DFT results

| formula | case | method | remark | shortest C–C bond [angstrom] | max. C-C bond distance [angstrom] | min. C-Co bond distance [angstrom] | longest C-Co bond distance [angstrom] | height z (z = 0 at the top heavy atom of the adsorbate-free surface) [angstrom] |
|---|---|---|---|---|---|---|---|---|
| bare β-Si3N4(0001) | C atom (in C12H9Co2O6; bonded to 2 C and 2 Co) of reacted dicobalt hexacarbonyl tert-butylacetylene (split into C12H9Co2O6 (on N and Si) and H (on N)), coverage 0.67 per nm² | r2SCAN+rVV10 | the surface is metastable, as it has a lower form; other products may be lower | 1.35 | 1.50 | 1.95 | 2.01 | 2.7 |